First-principles data

HSE06 run on C16H24N6O8 (#2) finished: calculated minimum direct band gap = 5.02 eV, calculated band gap including spin-orbit coupling = 4.98 eV
r2SCAN run on Au3RhZn4 (#123) finished: formation energy per atom = -0.30 eV atom⁻¹